{"compound": "MoO2 adsorbed on Mo(110) precovered with 10.7 O per nm²", "system": "1.12 nm² cell", "method": "RPBE//rev-vdW-DF2", "remark": "the same calculation in rev-vdW-DF2 missed its lab check on clean surfaces; the layer rearranges into a higher form than its reference, and a lower one may exist; an adsorbed state may be short-lived; the layer has a lower arrangement that the search missed", "coverage-induced change in adsorption energy from the clean surface (positive if weaker) [eV]": 1.91}